| compound | system | method | remark | thermodynamic transition level ε(+1/0) relative to the 4H-SiC valence band maximum [eV] |
|---|---|---|---|---|
| interstitial H near the interface of SiO2 on the polar faces of 4H-SiC | 1.5 Å into the amorphous SiO2 from interface 2, the C face, (000-1), of 4H-SiC against SiO2, bonded to 2 O at charge +1, bonded to 1 O at charge -1 | TASK | one site in one model; a metastable level in HSE06; the H stays a proton, with its electrons on the stack's own atoms; the same calculation in HSE06 missed its lab check | 1.59 |